Simulation summary

- ScK2Cs3F9 (#164): r2SCAN Curie point 50 K, MFA critical temperature T_c 133 K, Weiss temperature 133 K, energy span of the magnon dispersion 336 meV